Computed values

Within r²SCAN, a substitutional La impurity at the Nb site in anti-NiAs-type NbN (1 in 18) is found to have a substitution energy of 2.27 eV.